First-principles data

Task: estimate the detailed balance with unit sticking on r²SCAN+rVV10//rev-vdW-DF2 result for CH2CHCHCH2 adsorbed on Hf/N-terminated HfN(100) (remark: the same calculation in rev-vdW-DF2 missed its lab check on binding energies).
Answer: log₁₀ of the desorption rate coefficient in s⁻¹ at 200 °C -13.5, log₁₀ of the desorption rate coefficient in s⁻¹ at 300 °C -8.1 and log₁₀ of the desorption rate coefficient in s⁻¹ at 400 °C -4.3

Q: What does rev-vdW-DF2 give for CHCHCCH(O)CH2CH2CCH adsorbed on Rh(100) (remark: this method missed its lab check)?
A: The E_form (ref. CH4(g), H2O(g), H2(g)) is 6.14 eV.

Q: What does r2SCAN give for an O atom (bonded to 3 Ga; 3.00 Å from the defect) at an O vacancy (charge 0; the missing O was bonded to 3 Ga; nearest metals Ga at 1.5 Å, Ga at 1.6 Å, Ga at 2.2 Å, Ga at 3.1 Å and Zn at 3.5 Å) in amorphous Ga-Zn-O with Ga:Zn = 5:1 (remark: such values missed their lab check; a learned potential made the glass)?
A: The ¹⁷O NMR quadrupolar coupling parameter C_Q is 3.83 MHz and the asymmetry η_Q of the quadrupole coupling tensor is 0.51.

Task: estimate the ωB97M-V/SMD//B3LYP-D4 result for the aqueous cleavage of the Si-O bond of Si(OH)F2-OSiH3 (a cluster model of SiO2) by H3PO4 (1 further explicit water, etchant at 1 mol/L, associative path) (remark: this method missed its lab check).
Answer: gas-phase electronic energy component of the Gibbs free energy of activation at 25 °C 23.4 kJ mol⁻¹, continuum solvation component of the Gibbs free energy barrier at 25 °C -35.9 kJ mol⁻¹, zero-point energy contribution to the Gibbs free energy of activation at 25 °C 10.2 kJ mol⁻¹, thermal enthalpy correction to ΔG‡ (excluding ZPE) at 25 °C -2.0 kJ mol⁻¹ and entropic contribution (−TΔS‡) to the Gibbs free energy of activation at 25 °C 57.1 kJ mol⁻¹

Q: What does r²SCAN+rVV10 give for the •Si≡N3 defect near the interface of Si3N4 on polar-face Al0.25Ga0.75N (1.0 Å into the amorphous Si3N4 from interface 2, the N face, (000-1), of Al0.25Ga0.75N against Si3N4, total charge 0, reaction: Si-H + HCl → Si-Cl + H2) (remark: one path at one site in one model; not checked against measurements)?
A: The energy of the initial state with respect to a lone neutral passivated site and a free HCl molecule is 1.05 eV, the relative energy of the transition structure (zero: neutral passivated defect alone + gaseous HCl) is 1.67 eV, the energy of the final configuration relative to an isolated uncharged passivated centre and one HCl molecule in vacuum is 0.98 eV and the reaction energy for infinitely separated reactants and products is -0.20 eV.

Task: estimate the RPBE result for Al1 Mo3 (Pm-3n) (structure type Cr3Si, shear plane (001), shear direction [110], other σ_ij = 0) (remark: the same calculation in r2SCAN missed its lab check).
Answer: theoretical shear strength at the first true-stress peak 20.3 GPa

Q: What does PBEsol on r²SCAN+rVV10 geometries give for a slab model of the orthorhombic Pca21 HfO2 (111) surface (free-standing, 6 cation layers) (polar c axis, 1 OH⁻ and 1 H⁺ on the positive and negative faces respectively, doping 2 La_Hf and 1 O vacancy per 45 Å², dopants at the positive-face surface cation layer) (remark: not checked against measurements)?
A: The energy of solution of lanthanum from hexagonal La2O3, forming monoclinic HfO2 is -1.050 eV per La.

Q: What does RPBE//rev-vdW-DF2 give for the reaction AlH2(hfac)* → AlH(hfac)* + H* on Al/Cu-terminated η2-CuAl(001) (axes b < c < a) (hfac: hexafluoroacetylacetonate)?
A: The activation energy from the adsorbed reactant is 0.58 eV and the TS energy vs. gas-phase reactant is -1.05 eV.

Q: What does DD-PBE0 on HSE06 geometries give for Pb_Hf in monoclinic hafnium dioxide (charge +1, spin 1/2, about C1 symmetry, nucleus: O with 3 Hf at 2.04 to 2.16 Å, 2.66 Å from the atom with the most spin)?
A: The ¹⁷O isotropic hyperfine coupling constant is -10.6 MHz, the ¹⁷O dipolar hyperfine coupling T (A∥ = a_iso + 2T) is -12.6 MHz and the atomic spin population (Voronoi partitioning) is 0.074 electrons.

Q: What does ωB97M-V/C-PCM//B3LYP-D4 give for the oxidation of the Si-Si bond in the silicon cluster model SiF3-SiH3 by H2SO5 in aqueous solution (stepwise oxidation mechanism, with 3 additional explicit waters, etchant as a preformed complex at 1 M) (remark: this method missed its lab check)?
A: The Gibbs free energy of activation ΔG‡ at 25 °C for the greatest climb from the reactants or any previously reached minimum is 88.7 kJ mol⁻¹ and the lg(k/s⁻¹) per bond from Eyring theory at 25 °C and c(preassociated etchant) = 1 mol/L is -2.7.

Q: What does BEEF-vdW on rev-vdW-DF2 geometries give for an ordered monolayer of the thiol C4H10S (R-SH → RS* + ½ H2, R = butyl) on bare tetragonal W2N(001), of the β-Mo2N type (grafting density 3.64 molecules/nm², 2 per simulation cell) (remark: not checked against measurements; the uncoated surface has a lower, rebuilt form)?
A: The monolayer formation energy per molecule from the uncoated substrate and the vapor (negative values favorable) is -2.15 eV.

Task: estimate the PBEsol on rescaled r²SCAN geometries result for a freestanding NW (wire axis ∥ [2-1-10], D = 1.6 nm) of Al3 Ir1 (P6_3/mmc) (wire stoichiometry Al42Ir14, 56 atoms in the 1D unit cell, temperature 300 K, axial current flow) (remark: not checked against measurements; partly reconstructed from the ideal cut; a slightly lower magnetic state may exist).
Answer: Sharvin conductance 7.43 G₀, conductance per unit cross-section in the ballistic limit 0.287 ×10¹⁵ S/m², (G_bal/A)/(G_bal/A)_bulk 1.07 and conductivity relative to bulk at the same constant relaxation time 0.668